At the r2SCAN with semicore states level, an O atom (bonded to 3 In and 1 Zn at 2.04 to 2.55 Å) in amorphous InGaZnO4 with a low mass density of 5.53 g cm⁻³ (defect-free, quenched sample 8) (remark: such values missed their lab check; a learned potential made the glass) shows a NQCC C_Q for ¹⁷O of 2.63 MHz.
According to ωB97M-V//ωB97X-D3(BJ), gaseous Rh(SiCl3)Cl2 (remark: a ground state's spin is unsure) has a singlet–triplet splitting E(T) − E(S) of 6.4 kJ mol⁻¹.
At the r2SCAN+rVV10 level, rutile TiO2 with 1 Pb for Ti and 2 Ta for Ti in 8 formula units (lowest arrangement found, stress-free, space group Cm, the ideal rutile cell's axes a ≤ b) (remark: not checked against measurements; the cell is polar, so this may be a frozen ferroelectric's response; undoped rutile TiO2 comes out much too soft; includes local shifts around the defects) shows a point-charge polarization with formal ionic charges of 16.5 μC/cm2.
According to RPBE on r2SCAN geometries, dissolved Ni in TaN [No. 187] (rich limits set by the pure elements or spontaneous vacancies, ignoring other compounds) (remark: the same calculation in r2SCAN missed its lab check; this route is in doubt) has an equilibrium activation energy for diffusion by the Ta vacancy mechanism, relative to its most stable site (Ta-rich limit) of 5.33 eV and a N-rich equilibrium activation enthalpy of diffusion via V_Ta, with its most stable site as the zero of energy of 3.44 eV.
According to rev-vdW-DF2, CH3C(CH3)O(ads) → CH3CCH3(ads) + O(ads) on TiN(100) with mixed N/Ti termination has a transition-state C–O bond length for the bond being broken of 2.29 angstrom, an imaginary frequency of the transition state (magnitude, rigid slab) of 235 cm⁻¹, a Bader charge on the adsorbate in the transition state (net) of -1.08 e and a ZPE correction to E_a,fwd of -0.07 eV.
According to RPBE, a single Ru adatom on Ti(0001) under 1.5% of biaxial compression (remark: the same calculation in r2SCAN+rVV10 missed its lab check on metal adatoms) has a ΔE_ads from the free atom (negative = exothermic) of -6.390 eV.
According to transition-state theory on ωB97M-V//PBE0-D3(BJ), the gas-phase reaction Lu(OtBu)3 → Lu(OH)(OtBu)2 + Me2C=CH2 (remark: not checked against measurements) has a log10 of the high-pressure-limit unimolecular rate constant k∞ in s⁻¹ at 200 °C of -17.5, a log10 of the high-pressure-limit unimolecular rate constant k∞ in s⁻¹ at 300 °C of -12.1 and a log10 of the high-pressure-limit unimolecular rate constant k∞ in s⁻¹ at 400 °C of -8.4.
At the DFT-r2SCAN level, a bromine interstitial defect (Br_i) in CuAl2 [No. 140] (most stable site, Br next to 4 Al and 4 Cu, host Al displaced off the lattice sites, Br taken from HBr with release of H2) (remark: not checked against measurements; the small cell strains the interstitial, raising its energy) shows a solution energy E_sol excluding zero-point energy of 3.09 eV and a solution energy E_sol including zero-point energy of 3.09 eV.
According to PBEsol on r2SCAN geometries, copper diffusing by the vacancy mechanism in Al3Sc [No. 221] (on Al's site, paired with a vacancy of Al) (remark: not checked against measurements; activation energies built on it missed their lab check) has a migration barrier in all three dimensions of 1.10 eV and a highest saddle-point energy for solute jumps, relative to the most stable solute–vacancy pair of 1.10 eV.
According to DFT-HSE06, an oxygen vacancy adjacent to a hafnium vacancy (VO–VHf) in HfZrO4 [No. 7] (polar orthorhombic phase, Hf and Zr in alternate (001) planes, charge -1, spin 1/2, on the O site with 2 Hf and 1 Zr at a mean 2.11 Å, about C1 symmetry, nucleus: Zr with 7 O at 2.04 to 2.29 Å, 2.1 Å from the atom with the most spin) (remark: this charge is never the stable one; the isotropic part is numerically unsure by about 3 MHz; the isotropic part lacks core polarization) has a smallest-magnitude principal value of the ⁹¹Zr hyperfine tensor of 12.6 MHz, an intermediate-magnitude principal value of the ⁹¹Zr hyperfine tensor of 13.6 MHz and a ⁹¹Zr hyperfine interaction tensor eigenvalue of greatest magnitude of 14.2 MHz.
At the DFT-r2SCAN level, an In atom (bonded to 4 O; to 5 O without the defect; 2.53 Å from the defect) at an O vacancy (charge +2; the missing O was bonded to 4 In; nearest metals In at 2.5 Å, In at 2.6 Å, In at 2.6 Å, In at 2.8 Å and In at 3.3 Å) in glassy In2O3 (remark: such values missed their lab check, which had only other elements; a learned potential made the glass; the sign means little, as η is near 1) shows a ¹¹⁵In quadrupolar coupling constant C_Q of 239 MHz and a η_Q of 0.98.
According to harmonic transition-state theory on r2SCAN+rVV10//rev-vdW-DF2, *AlH2 → *AlH + *H on Al3Ti(110) (Al-terminated) (remark: the same calculation in rev-vdW-DF2 missed its lab check on barriers) has a log10 k_fwd (s⁻¹) at 200 °C of 10.2, a log10 k_fwd (s⁻¹) at 300 °C of 10.8, a log10 k_fwd (s⁻¹) at 400 °C of 11.2 and a log10 of the reverse rate constant in s⁻¹ at 300 °C, per site at unit coverages of 10.8.